Q: What does HISS + one-dimensional multiphonon theory with HSE06 coupling give for Mo in an interstitial position in baddeleyite-type hafnia (N↑ − N↓ equivalent to 1 μB at q = +3 and 2 μB at q = +2, higher-lying local minimum at q = +2) (remark: a lower electronic state was found; other routes probably dominate; such values missed their lab check badly, and real capture can be far faster)?
A: The direct multiphonon capture cross-section at 300 K (electron capture at charge +3) is 6.7e-19 cm².

Q: What does r2SCAN + one-dimensional multiphonon theory with HSE06 coupling give for a missing Si atom in quartz (silica) in P3221, No. 154 (N↑ − N↓ equivalent to 0 μB at q = 0 and 1 μB at q = -1, higher-lying local minimum at q = -1) (remark: a lower electronic state was found; one charge is never the lowest (negative U); one vibration describes it poorly; from an extrapolated curve; such values missed their lab check badly, and real capture can be far faster)?
A: The direct multiphonon capture cross-section at 300 K (electron capture at charge 0) is 1.1e-14 cm².